alpha-quartz SiO2 (P3221), Ir_{Si} center, charge -3, spin 1, about C1 symmetry, nucleus: O with 1 Si at 1.69 Å and 1 Ir at 1.91 Å, part of the defect, 1.91 Å from the atom with the most spin by PBEsol on HSE06 geometries (remark: the ground state is unsure) → isotropic part of the ¹⁷O hyperfine tensor -5.81 MHz, oxygen-17 anisotropic hyperfine constant b, defined by A∥ = a + 2b -15.5 MHz, N↑ − N↓ in the atom's Voronoi cell 0.236 electrons